Simulation summary

| Compound | Symmetry | System | Functional | Electron affinity [eV] |
|---|---|---|---|---|
| InBi₂SbTe₃Se₃ | Cm | freestanding sheet, 2 ML | HSE06@PBE | 4.64 |